According to binary-encounter-Bethe (BEB) theory on G0W0 levels//ωB97X-D3(BJ), gaseous Sb(OH)3 (name: trihydroxoantimony) (remark: not checked against measurements) has an electron-impact ionization rate constant (Maxwellian EEDF, Te = 2 eV) of 1.6e-16 m³/s, an electron-impact ionization rate constant (Maxwellian EEDF, Te = 3 eV) of 1.6e-15 m³/s, an electron-impact ionization rate constant (Maxwellian EEDF, Te = 5 eV) of 1.1e-14 m³/s and an electron-impact ionization rate constant (Maxwellian EEDF, Te = 10 eV) of 6.4e-14 m³/s.

At the binary-encounter-Bethe (BEB) theory on G0W0 levels//ωB97X-D3(BJ) level, gaseous GaMePh (name: methyl(phenyl)gallium) (remark: not checked against measurements) shows an electron-impact ionization rate constant (Maxwellian EEDF, Te = 2 eV) of 1.1e-15 m³/s, an electron-impact ionization rate constant (Maxwellian EEDF, Te = 3 eV) of 6.7e-15 m³/s, an electron-impact ionization rate constant (Maxwellian EEDF, Te = 5 eV) of 3.5e-14 m³/s and an electron-impact ionization rate constant (Maxwellian EEDF, Te = 10 eV) of 1.6e-13 m³/s.

At the binary-encounter-Bethe (BEB) theory on Hartree-Fock orbitals with an ωB97M-V threshold level, gaseous CuClBr (name: bromochlorocopper) (remark: not checked against measurements) shows an electron-impact ionization rate constant (Maxwellian EEDF, Te = 2 eV) of 2.1e-16 m³/s and an electron-impact ionization rate constant (Maxwellian EEDF, Te = 3 eV) of 2e-15 m³/s.

At the binary-encounter-Bethe (BEB) theory on G0W0 levels//ωB97X-D3(BJ) level, gaseous AuMe2 (name: dimethylgold) (remark: not checked against measurements) shows an electron-impact ionization rate constant (Maxwellian EEDF, Te = 2 eV) of 4.7e-16 m³/s, an electron-impact ionization rate constant (Maxwellian EEDF, Te = 3 eV) of 3.5e-15 m³/s, an electron-impact ionization rate constant (Maxwellian EEDF, Te = 5 eV) of 2.1e-14 m³/s and an electron-impact ionization rate constant (Maxwellian EEDF, Te = 10 eV) of 1e-13 m³/s.

At the binary-encounter-Bethe (BEB) theory on G0W0 levels//ωB97X-D3(BJ) level, gaseous Y(OH)(OiPr)2 (name: hydroxodiisopropoxoyttrium) (remark: not checked against measurements) shows an electron-impact ionization rate constant (Maxwellian EEDF, Te = 2 eV) of 6.6e-16 m³/s, an electron-impact ionization rate constant (Maxwellian EEDF, Te = 3 eV) of 5.5e-15 m³/s, an electron-impact ionization rate constant (Maxwellian EEDF, Te = 5 eV) of 3.6e-14 m³/s and an electron-impact ionization rate constant (Maxwellian EEDF, Te = 10 eV) of 1.9e-13 m³/s.

According to binary-encounter-Bethe (BEB) theory on G0W0 levels//ωB97X-D3(BJ), gaseous GaH2(NHMe) (name: dihydrido(methylamido)gallium) (remark: not checked against measurements) has an electron-impact ionization rate constant (Maxwellian EEDF, Te = 2 eV) of 2.9e-16 m³/s, an electron-impact ionization rate constant (Maxwellian EEDF, Te = 3 eV) of 2.2e-15 m³/s, an electron-impact ionization rate constant (Maxwellian EEDF, Te = 5 eV) of 1.4e-14 m³/s and an electron-impact ionization rate constant (Maxwellian EEDF, Te = 10 eV) of 6.8e-14 m³/s.

At the binary-encounter-Bethe (BEB) theory on Hartree-Fock orbitals with an ωB97M-V threshold level, gaseous FeS (name: iron monosulfide) (remark: not checked against measurements) shows an electron-impact ionization rate constant (Maxwellian EEDF, Te = 2 eV) of 7.5e-16 m³/s, an electron-impact ionization rate constant (Maxwellian EEDF, Te = 3 eV) of 4.5e-15 m³/s, an electron-impact ionization rate constant (Maxwellian EEDF, Te = 5 eV) of 2.1e-14 m³/s and an electron-impact ionization rate constant (Maxwellian EEDF, Te = 10 eV) of 8.1e-14 m³/s.

At the binary-encounter-Bethe (BEB) theory on G0W0 levels//ωB97X-D3(BJ) level, gaseous Hf(OH)2 (name: dihydroxohafnium) (remark: not checked against measurements) shows an electron-impact ionization rate constant (Maxwellian EEDF, Te = 2 eV) of 1.6e-15 m³/s, an electron-impact ionization rate constant (Maxwellian EEDF, Te = 3 eV) of 7e-15 m³/s, an electron-impact ionization rate constant (Maxwellian EEDF, Te = 5 eV) of 2.7e-14 m³/s and an electron-impact ionization rate constant (Maxwellian EEDF, Te = 10 eV) of 9.4e-14 m³/s.